First-principles data

Within GGA-PBEsol, substitutional gold on the indium site in cubic Pd₃In in #221 (1/8 substitution) is found to have a substitution energy E_sub of 1.65 eV.